Simulation summary

PBEsol run on zinc mercury sulfide (ZnHgS₂) (space group P4̄m2) finished: formation energy per atom = -0.5 eV atom⁻¹
PET-MAD-S 1.6 (machine-learned potential) run on Al2B4N3Sb3 (space group P3m1) (remark: doubtful: it includes the strain energy of another functional's geometry) finished: formation energy per atom = 0.5 eV atom⁻¹
PBEsol run on TiNbVSi6 (space group P2) finished: formation energy per atom = -0.6 eV atom⁻¹
r²SCAN run on Ti₂N₂O (space group I4/mmm) finished: formation energy per atom = -2.2 eV atom⁻¹
WC run on Bi4Se3Te3, sheet (remark: doubtful: it includes the strain energy of another functional's geometry) finished: formation energy per atom = -0.3 eV atom⁻¹
PET-MAD-S 1.6 (machine-learned potential) run on tin germanide (SnGe) (space group Imm2) finished: formation energy per atom = 0.0 eV atom⁻¹
PBEsol run on strontium titanium tin oxide (Sr₂TiSnO₆) (space group I4/m) (remark: doubtful: it includes the strain energy of another functional's geometry) finished: formation energy per atom = -2.8 eV atom⁻¹
MACE-MPA-0 (machine-learned potential) run on RbMn2AsSe (space group I-4m2) (remark: not the ground state) finished: formation energy per atom = -0.2 eV atom⁻¹